compound & space group & method & density ρ [g/cm^3] & energy relative to the most stable decomposition products [meV/atom] & crystal binding energy relative to isolated atoms [eV/atom] & D(E$_{F}$) [per eV per atom] \\
\hline
LuZrRh2 & Fm-3m & DFT (r2SCAN) & 10.83 & 44 & 6.13 & 0.79 \\